Calculated properties

When ScZr3F15 (space group R-3c) is calculated with r2SCAN meta-GGA, the max. phonon frequency is 651 cm-1, the highest zone-centre LO frequency is 651 cm-1, the centroid of the phonon DOS is 300 cm-1, the first-moment Debye temperature is 575 K, the largest gap in the vibrational density of states (VDOS) is 54 cm-1 and the zero-point vibrational energy (ZPVE) is 55.7 meV atom⁻¹.